First-principles data

4H-SiC, complex of a F substitutional on C and antisite Si on the C sublattice (F_C–Si_C), 4H structure, charge state -1, at the carbon site coordinated by 4 silicon atoms at 1.89 Å by r²SCAN (remark: such values missed their lab check; the frozen core may make Si's shifts 10 to 20% too large) → initial-state chemical shift of the silicon 2p binding energy for one atom 3.1 Å from the centre of the defect, referenced to the perfect lattice -0.47 eV, initial-state chemical shift of the silicon 2p binding energy for one atom 3.6 Å from the centre of the defect, referenced to the perfect lattice -0.77 eV